First-principles data

1. Cu6Ge19O32 (space group P2/m), wavelength: 555, thickness: 200: r2SCAN, from the optical spectrum plasma frequency of the Drude term 2.10 eV
2. YbFe3NiSb12 (space group R-3): r²SCAN G 62 GPa, Young's modulus of elasticity 152 GPa
3. Zn3TiGe2N6 (space group Pna2_1), (100) surface: r²SCAN valence band maximum below the vacuum level 5.75 eV
4. Cs2Hg2Cd4Te7 (space group P4_2nm): HSE atomic volume 38.1 Å3/atom
5. Sc2OSe2 (space group C2/m): r2SCAN+rVV10 mass density 4.68 g/cm³, formation energy ΔEcp relative to the most competing phases 51 meV per atom, cohesive energy (E_coh) 5.90 eV atom⁻¹
6. BiCdTeI3 (space group P3m1), temperature: 300: r2SCAN+rVV10 phonon thermal conductivity along the c axis at 300 K from r2SCAN Boltzmann transport calculations 0.35 W/m-K
7. AgGaTe2 (silver gallium ditelluride) (space group I-42d), temperature: 600, bands: hse06, carriers: holes, doping: 19: r2SCAN's bands fitted to HSE06's (with spin-orbit coupling) Eg used (HSE06+SOC) 1.00 eV
8. YNiSb (space group P63mc): r²SCAN mass density 7.11 g/cm³, formation energy ΔEcp relative to the most competing phases 32 meV per atom, cohesive energy (E_coh) 4.73 eV atom⁻¹
9. CaSiAs2 (space group Pna2_1): r²SCAN (remark: without LO-TO splitting) top zone-centre optical mode 414 cm⁻¹
10. KNbMo2Si6N12 (space group P-62m): HSE theoretical bandgap energy 2.32 eV
11. SnMo2O8 (space group C2), temperature: 300: r2SCAN+rVV10 largest principal value of the r2SCAN BTE lattice thermal conductivity tensor at 300 K 7.73 W/m-K, directionally averaged lattice thermal conductivity κl at 300 K for a monoisotopic composition (Peierls–Boltzmann equation, r2SCAN) 5.41 W/m-K, four-phonon (4ph) share of scattering among the phonons responsible for heat transport at 300 K from the Peierls–Boltzmann equation in r2SCAN 14.0 %, Λ50 at 300 K (phonon BTE, r2SCAN) 8.6 nm, lattice thermal conductivity along the a axis at 300 K from the Boltzmann transport equation with r2SCAN 7.73 W/m-K, component of the lattice thermal conductivity tensor along b at 300 K (DFT-r2SCAN, BTE) 7.25 W/m-K
12. Sc3HfSi4O13N (space group C2/m): HSE theoretical bandgap energy 4.37 eV
13. Be2GeS4 (space group I-4): DD-r2SCANH with spin-orbit coupling DD-r2SCANH minimum direct gap minus fundamental gap 0.48 eV
14. InGaAlBiSb2 (space group P3m1), (11-22) surface: r²SCAN surface energy 0.53 J/m2
15. Pb2In2S5 (space group Cmcm): r²SCAN theoretical smallest direct gap 0.92 eV
16. Sb2Se3 (space group C2/m): HSE theoretical smallest direct gap 0.95 eV; vs measured: Sb2Se3 (orthorhombic, Pnma): smallest direct gap = 1.17 eV (298 K)
17. ordered Mg0.5Zn0.5O (space group Pna2_1): r²SCAN G 46 GPa, Young's modulus of elasticity 124 GPa
18. ScSbO4 (space group P2/c): r²SCAN lattice thermal conductivity along the a axis at 300 K from the Boltzmann transport equation with r2SCAN 15.01 W/m-K, component of the lattice thermal conductivity tensor along b at 300 K (DFT-r2SCAN, BTE) 14.57 W/m-K, phonon thermal conductivity along the c axis at 300 K from r2SCAN Boltzmann transport calculations 18.03 W/m-K, Λ50 at 300 K (phonon BTE, r2SCAN) 58.8 nm, directionally averaged lattice thermal conductivity κl at 300 K for a monoisotopic composition (Peierls–Boltzmann equation, r2SCAN) 15.93 W/m-K, four-phonon (4ph) share of scattering among the phonons responsible for heat transport at 300 K from the Peierls–Boltzmann equation in r2SCAN 2.2 %
19. Nd3Ni2B2N3 (space group I4/mmm): r²SCAN (remark: 4f levels left out) theoretical bandgap energy 0.00 eV
20. trirutile iron(III) tellurate, wavelength: 193: HSE06 with independent particles α at 193 nm based on the HSE06 electronic structure 63.40 per μm, ε∞ (HSE06-IPA) 4.41, Abbe number νd calculated with HSE06 bands 18.5
21. InGa2Se4 (space group Cc): r2SCAN+rVV10 lattice thermal conductivity along the a axis at 300 K from the Boltzmann transport equation with r2SCAN 1.10 W/m-K, component of the lattice thermal conductivity tensor along b at 300 K (DFT-r2SCAN, BTE) 1.25 W/m-K, phonon thermal conductivity along the c axis at 300 K from r2SCAN Boltzmann transport calculations 1.16 W/m-K, Λ50 at 300 K (phonon BTE, r2SCAN) 78.0 nm, directionally averaged lattice thermal conductivity κl at 300 K for a monoisotopic composition (Peierls–Boltzmann equation, r2SCAN) 1.19 W/m-K, four-phonon (4ph) share of scattering among the phonons responsible for heat transport at 300 K from the Peierls–Boltzmann equation in r2SCAN 10.0 %
22. Ca2Cu3Zn14 (space group R-3m), spin-orbit: if heavy: r²SCAN electrical resistivity of a square nanowire 8 nm wide at 300 K (r2SCAN, with any SOC correction) 30.8 μΩ-cm
23. Mg2InB2 (space group P6_3/mmc): r²SCAN G 56.7 GPa, Young's modulus of elasticity 141 GPa
24. Zr5Zn4 (space group I4/mmm), (103) surface: r²SCAN surface energy 1.96 J/m2